Computed values

| formula | method | remark | ETS − EIS, with the adsorbed reactant as initial state [eV] |
|---|---|---|---|
| the reaction CCCH(O)O* → HCOO* + C2* on Ir(100) | rev-vdW-DF2 | this method missed its lab check | 0.31 |